Calculated properties

- orthorhombic AuC2V5 (space group Immm): HSE06 average DOS within approximately ±0.2 eV of the Fermi level 0.362 states/eV per atom
- rhombohedral Hg2Pb2SeTe3 (space group R-3m): r2SCAN average DOS within approximately ±0.2 eV of the Fermi level 0.206 states/eV per atom